Calculated properties

| crystal | space group | case | functional | avg. NN distance rNN [Å] | film thickness t from the outermost nuclear positions [Å] | separation of the closest pair of atoms [Å] |
|---|---|---|---|---|---|---|
| TiNbAl | #194 | (11-20) slab, 9.2 Å thick | r2SCAN | 2.673 | 7.176 | 2.626 |
| Ti2InGa | P4/mmm | (110) surface, 8.1 Å film | r2SCAN | 2.781 | 6.529 | 2.689 |
| ordered Mg0.4Zn0.6Te | #119 | (1 0 0) slab, 8.8 Å thick | HSE06 | 2.649 | 7.105 | 2.606 |
| ZrCuSi2 | #129 | (1 0 0) slab, 5.5 Å thick | PBEsol | 2.476 | 3.721 | 2.314 |